Calculated properties

Within r2SCAN+rVV10, Y on the Al site at the 180° domain boundary on the (21-30) plane in wurtzite AlN (IDB* inversion domain boundary, kinks every 2½ unit cells, wall step by motion of these kinks, defect charge 0, 1 defect per 123 Å² of wall) is found to have a shortest bond of Y (at its best place at the wall) of 2.15 Å, a Bader charge of Y (at its best place at the wall) of 1.98 e, a shortest bond of Y (in its preferred domain) of 2.16 Å and a Bader charge of Y (in its preferred domain) of 1.97 e.